First-principles data

Within RPBE//r²SCAN+rVV10, the reaction W(CO)5* → W(CO)4* + CO* (further dissociation; following W(CO)6 → W(CO)5* + CO*; the grafted W is bonded to four Mo of the surface) on unpassivated Mo(110) surface (1.12 nm² cell) (remark: not checked against measurements; the products lie above the transition state; the saddle covers only part of the step) is found to have an activation barrier (largest rise from a minimum to a saddle) of 0.47 eV. Within r²SCAN+rVV10, the reaction Ga(OH)3* → Ga vacancy + Ga(OH)3(g) at a top Ga atom (originally bonded to 5 F) on fivefold-coordinated site on GaF3(01-12) (2.01 nm² cell) (remark: not checked against measurements) is found to have a desorption energy of the etch product of 5.65 eV. the gas-phase ligand exchange WH2(O)Cl2 + SiH4 → WH3(O)Cl + SiH3Cl was studied in transition-state theory with Eckart tunneling on PBE0-D3(BJ)//ωB97X-D3(BJ) (ωB97X-V for some structures) (remark: not checked against measurements), where its log10 of the rate constant in cm³ molecule⁻¹ s⁻¹ (100 °C, high-pressure limit) equals -23.0, its log10 of the rate constant in cm³ molecule⁻¹ s⁻¹ (200 °C, high-pressure limit) equals -21.0, its log10 of the rate constant in cm³ molecule⁻¹ s⁻¹ (300 °C, high-pressure limit) equals -19.6 and its log10 of the rate constant in cm³ molecule⁻¹ s⁻¹ (400 °C, high-pressure limit) equals -18.7. An O atom (neighbours Ga at 1.87 Å (which has 5 O), In at 2.08 Å (4 O), In at 2.21 Å (5 O); 1.61 Å from the defect) at an O vacancy (charge +2; the missing O was bonded to 2 In, 1 Ga and 1 Zn; nearest metals In at 2.1 Å, Ga at 2.4 Å, In at 2.7 Å, Zn at 2.7 Å and In at 3.5 Å) in a-InGaZnO (In:Ga:Zn = 2:1:1) (1 eV broadening, energy scale calibrated to ZnO's measured peak) was studied in r²SCAN with a full core hole (remark: such values missed their lab check; a learned potential made the glass), where its onset of the O K-edge absorption (where the cross-section reaches 0.25 Mb) equals 531.78 eV, its centroid of the O K-edge absorption (over 528 to 548 eV) equals 538.57 eV, its peak energy of the O K-edge absorption (1st of 3 peaks) equals 533.8 eV, its peak energy of the O K-edge absorption (2nd of 3 peaks) equals 537.4 eV and its peak energy of the O K-edge absorption (3rd of 3 peaks) equals 544.2 eV. Within PBEsol, atomic fluorine adsorbed on the (111) surface of Ir (#225) (unreconstructed, with the B step (close-packed, with a triangular microfacet), on the vicinal (332) surface with terraces 12.5 Å wide, one F per 8.1 Å of step, with F at the step, bonded to 2 Ir of the step's edge) is found to have a height above the unrelaxed step edge of 1.29 Å, an offset from the unrelaxed step edge towards the lower terrace of 0.78 Å and a shortest F-Ir distance of 2.13 Å. Within HSE06, a defect pair of a S-for-C substitution and the O interstitial in 4H-SiC (4H polytype, charge +1, spin 1/2, on the quasi-cubic site of C, about C1 symmetry, nucleus: Si with 4 C at 1.81 to 1.89 Å, 1.81 Å from the atom with the most spin) (remark: this charge is never the stable one; the isotropic part lacks core polarization) is found to have a principal ²⁹Si hyperfine value (smallest in size) of 27.9 MHz, a principal ²⁹Si hyperfine value (middle in size) of 30.4 MHz and a principal ²⁹Si hyperfine value (largest in size) of 32.4 MHz. An O atom (bonded to 2 In and 1 Zn at 2.06 to 2.17 Å) in amorphous In-Ga-Zn oxide (In:Ga:Zn = 2:1:3) (defect-free, quenched sample 7) was studied in r2SCAN (remark: such values missed their lab check; a learned potential made the glass), where its quadrupole coupling C_Q of ¹⁷O equals -2.15 MHz and its field-gradient asymmetry η equals 0.13. Within r²SCAN ΔSCF, an Au-for-Zr substitution in m-ZrO2 (charge -3, atom: O with 2 Zr at 2.00 to 2.22 Å, 1 Au at 2.01 Å and 1 O at 2.45 Å, 2.0 Å from the defect) (remark: such values missed their lab check) is found to have a core-level O 1s binding-energy shift (relative to the same site in the perfect crystal) of -0.47 eV, a core-level O 1s binding-energy shift (relative to the mean over O's sites in the perfect crystal) of -0.69 eV, an initial-state part of the O 1s shift (relative to the same site in the perfect crystal) of -0.25 eV and a final-state (screening) part of the O 1s shift (relative to the same site in the perfect crystal) of -0.22 eV. an O vacancy with added F near the interface of amorphous Al2O3 on amorphous SiO2 (5.2 Å into the amorphous Al2O3 from interface 1) was studied in HSE06 (remark: one site in one model; a nearby site is lower; a lower state of another sort isn't counted; includes a wider rearrangement of the stack; a lower structure may be missing; not checked against measurements), where its binding energy (positive if bound) relative to interstitial F 5.1 Å into the amorphous Al2O3 (Fermi level at the VBM of amorphous Al2O3) equals 1.54 eV and its binding energy (positive if bound) relative to interstitial F 5.1 Å into the amorphous Al2O3 (Fermi level at mid-gap of amorphous Al2O3) equals 1.54 eV. Within HSE06 on r²SCAN geometries, an In atom (with a share of the trapped electrons; neighbours O at 2.09, 2.17 and 2.18 Å; nearest metal In at 2.84 Å; 2.15 Å from the defect) at an O vacancy holding one H (charge -1; as H on metal; the missing O was bonded to 2 In and 2 Zn; nearest metals In at 1.7 Å, Zn at 1.9 Å, In at 2.1 Å, Zn at 2.4 Å and Ga at 3.4 Å) in amorphous InGaZnO4 (cooled at 3 K/ps) (remark: such values missed their lab check, which had only other elements; a learned potential made the glass; it may ionize in a larger cell; metals trap two of the electrons, and in HSE06 such forms are almost never as stable as charge +1) is found to have a quadrupole coupling C_Q of ¹¹⁵In of 338 MHz and a field-gradient asymmetry η of 0.74. Ru(C2H5)Cp(CO)2* → Ru(C2H4)Cp(CO)2* + H* on Ru(10-15) precovered with 8.9 CO per nm² (1.69 nm² cell) was studied in rev-vdW-DF2 (remark: this method missed its lab check on clean surfaces' barriers), where its activation barrier from the adsorbed reactant equals 1.02 eV. Within HSE06 ΔSCF on r²SCAN+rVV10 geometries, an F atom (in F4W; bonded to W, and to Hf of the surface; F-W 2.02 Å, F-surface Hf 2.17 Å) of the adsorbed product of the step WF5* → WF4* + F* (earlier: WF6 dissociates at its bond to F) on pristine (-111) facet of m-HfO2 (coverage 0.76 per nm²) (remark: its lab check passed, but had no case like this; the product may have lower forms) is found to have a core-level F 1s binding energy (from the vacuum level of the adsorbate-free surface, calibrated to one measured line) of 690.87 eV. Within rev-vdW-DF2, the reaction Ti(CH3CH(CH3)O)4* → Ti(CH3CH(CH3)O)3* + CH3CH(CH3)O* on Si-terminated C54-TiSi2(111) precovered with 3.3 N(CH3)2 per nm² (1.82 nm² cell) (remark: this method missed its lab check on clean surfaces' barriers; only an estimate, as no saddle converged; it binds differently on the clean surface) is found to have an energy of the transition state less that on the clean surface, both relative to the gas of 1.67 eV. Within r²SCAN+rVV10, Pd/Re(0001) (single adatom) (remark: this method missed its lab check on barriers) is found to have a hopping diffusion barrier in the easiest direction of 0.365 eV. The removal of one surface atom as In(g) on clean In0.5Ga0.5As(110) (1.46 nm² cell) was studied in r²SCAN+rVV10 (remark: not checked against measurements; an upper bound; the alloy is an ordered stand-in), where its removal energy (at the easiest site found, with any ligands taken from the surface) equals 4.52 eV. An O atom (bonded to 1 In, 1 Ga and 2 Zn; 3.53 Å from the defect) at an O vacancy (charge 0; the missing O was bonded to 1 Ga and 3 Zn; nearest metals Zn at 1.7 Å, Zn at 1.7 Å, Zn at 1.9 Å, Ga at 2.1 Å and Ga at 3.3 Å) in amorphous In-Ga-Zn oxide (In:Ga:Zn = 1:3:6) was studied in HSE06 on r²SCAN geometries (remark: such values missed their lab check; a learned potential made the glass), where its quadrupole coupling C_Q of ¹⁷O equals 3.61 MHz. An O atom (bonded to 3 Ga; 2.75 Å from the defect) at interstitial H (charge -1; as H on metal; nearest metals Ga at 1.5 Å, Zn at 2.8 Å, Zn at 2.9 Å, Ga at 3.1 Å and Ga at 3.2 Å) in a-GaZnO (Ga:Zn = 1:1) was studied in LAK on r²SCAN geometries (remark: such values missed their lab check; a learned potential made the glass; usually not the lowest form at this charge), where its quadrupole coupling C_Q of ¹⁷O equals 5.60 MHz. the oxidation of the Si–H bond in the SiGeSn cluster model Si(SiH3)(SnH3)(OH)–H by H2O2 in aqueous solution (3 further explicit waters, etchant at 1 mol/L, one-step oxidation) was studied in ωB97M-V/SMD//B3LYP-D4 (remark: this method missed its lab check), where its electronic energy of the transition state relative to the separated reactants (Si-O forms, H-O forms, Si-H breaks and O-O breaks) equals 84.3 kJ/mol. Within B3LYP-D4/C-PCM, the fourth transition state (TS4) of water attack on the Si-O bond of the SiO2 model cluster Si(OH)3-OSi(OH)3 in aqueous solution (6 further explicit waters, in pure water, associative path; at this point: Si-O breaks) is found to have a Si-O distance (bond to the leaving group) of 2.297 Å and a magnitude of the imaginary frequency of 125 cm-1. The band of the O-H stretch of hydrogen-bonded OH bonded to Si (the higher in wavenumber of 2 such; one mode per cell) at the reacting site before the step O-Mo(NMe2)3* → O-MoH(NMe2)2* + MeN=CH2 (earlier: Mo(NMe2)4 binds at O-H and loses NMe2 as HNMe2) on hydroxylated α-cristobalite SiO2(101) (single silanols, 4.9 OH/nm²) (1.6 nm² cell) was studied in rev-vdW-DF2 (remark: not checked against measurements), where its infrared intensity (per cell, field normal to the surface) equals 13 km/mol. the saddle point for the gas-phase Zr(OH)F3 + H2O → Zr(OH)2F2 + HF protonolysis reaction (singlet path) was studied in ωB97X-D3(BJ), where its H-F distance (forming bond) equals 1.08 Å and its H-F Mayer bond order (forming bond) equals 0.59. Within RPBE//rev-vdW-DF2, the reaction Al(CH3O)(CH3)* → Al(CH3)* + CH3O* on Al-terminated D023-ZrAl3(110) (remark: this method puts whole depositions too far uphill) is found to have a reaction energy (each species adsorbed separately) of 0.11 eV. An Al atom (bonded to 3 N, and to O of the surface) of intact adsorbed Al(NMe2)3 on hydroxylated alpha-phase Al2O3 (0001) with 15.3 × 10¹⁴ bridging OH groups per cm² (coverage 0.73 per nm²) was studied in r²SCAN ΔSCF on r²SCAN+rVV10 geometries (remark: not checked against measurements), where its core-level Al 2p3/2 binding-energy shift (relative to Al bonded to 3 N in gaseous Al(NMe2)3) equals -1.26 eV, its initial-state part of the Al 2p3/2 shift (relative to Al bonded to 3 N in gaseous Al(NMe2)3) equals -0.52 eV and its final-state (screening) part of the Al 2p3/2 shift (relative to Al bonded to 3 N in gaseous Al(NMe2)3) equals -0.74 eV. Cl trapped at a vacancy of Nb in Nb4N3 (I4/mmm) (the lowest of the inequivalent Nb sites, Cl next to 5 Nb and 8 N) was studied in r²SCAN+rVV10 on rescaled r²SCAN geometries (remark: not checked against measurements), where its binding energy of interstitial Cl to the vacancy (positive if they attract, without zero-point energy) equals 2.84 eV and its binding energy of interstitial Cl to the vacancy (positive if they attract, with zero-point energy from r2SCAN) equals 2.85 eV.